Q: What does HSE06 give for tetragonal PbSiC$_{2}$ (P-4m2) (on the lattice of SnSiC2)?
A: The theoretical lowest direct bandgap is 2.290 eV.

Measurements on unstrained GaN (P63mc) find a band gap of 3.5 eV (bulk).
Q: What does PBE+D3(BJ) give for wurtzite GaN (P63mc) (-1.5% biaxial strain in the (0001) plane)?
A: The theoretical lowest direct bandgap is 1.781 eV.

Task: estimate the PBEsol result for orthorhombic BiSnCu$_{3}$Ag$_{3}$ (Pmm2).
Answer: formation energy from the elements 0.1 eV per atom

Q: What does MACE-MPA-0+D3(BJ) (machine-learned potential) give for monoclinic NiPtRu$_{2}$Ge$_{4}$ (Pm)?
A: The compression modulus is 175 GPa.

Q: What does GW (G0W0 from PBE) give for trigonal Ga$_{2}$Cd$_{2}$O$_{5}$ (P-3m1) (at 6 GPa)?
A: The theoretical lowest direct bandgap is 1.738 eV.

Task: estimate the r²SCAN result for Ca2MnB6O12 (R-3).
Answer: total magnetic moment per atom 0.2 μB/atom

Q: What does PET-OMat-S (machine-learned potential) give for Cs3AuTe (P63/mmc)?
A: The atomic volume is 67 Å^3/atom.

Q: What does HSE06 give for monoclinic PbS$_{2}$O$_{5}$ (P2$_{1}$/c)?
A: The theoretical energy gap is 5.1 eV.